DFT results

Mg3Zn2O5 in C2/m, (100) surface, 13.0 Å film; DFT-PBE; electron affinity: 4.00 eV
AlBAs2 in R3m; PBE0@PBE; computed smallest direct gap: 1.980 eV
ScAgS2 in R3m, (11-20) surface, 3.7 Å film; DFT-PBE; electron affinity: 3.88 eV
Ti3WSi8 in Pm, Sn substituting for Si (next to 4 Si and 4 Ti), 1 in 32; DFT-r2SCAN (remark: doubtful: it includes the strain energy of another functional's geometry); substitution energy: 1.48 eV